RPBE//rev-vdW-DF2 gives B2* → 2 B* on Al/Ir-terminated IrAl(110) an activation energy from the adsorbed reactant of 1.05 eV.